Be3CuMn2 (P63/mmc) / r2SCAN / atomic volume: 10.2 Å^3/atom
WMnCl7 (P42/mmc) / r²SCAN+rVV10 / crystal density: 3.25 g/cm3 / formation energy ΔE_cp relative to the most competing phases: 47 meV/atom / atomisation energy per atom: 3.59 eV per atom
Cu2LiRbS3 (P42/mmc) / r2SCAN / magnetization M: 0.00 Bohr magnetons per atom
Li2TaSbO6 (Pnn2) / r2SCAN / crystal density: 6.18 g/cm3 / formation energy ΔE_cp relative to the most competing phases: 37 meV/atom / atomisation energy per atom: 5.43 eV per atom
Mg7Y2S10 (P-1) / HSE06 / atomic volume: 19.6 Å^3/atom
HfZrNb2Ge (I4/mmm) / r2SCAN / crystal density: 9.17 g/cm3 / atomisation energy per atom: 6.06 eV per atom / D(E_F): 0.739 per eV per atom
MnVSiO5 (Cc) / r²SCAN+U / magnetization M: 0.00 Bohr magnetons per atom
MgSnB2O6 (R-3c) / r2SCAN / E_f: -2.47 eV per atom